{"compound": "Ru(CO)3 adsorbed on Ru(0001) precovered with 7.9 O per nm²", "system": "1.02 nm² cell", "method": "rev-vdW-DF2", "remark": "this method missed its lab check on clean surfaces", "ΔE_form (ref. Ru(s), CH4(g), H2O(g), H2(g)) [eV]": 5.12, "shift in adsorption energy vs. the clean surface (positive if weaker) [eV]": 1.48}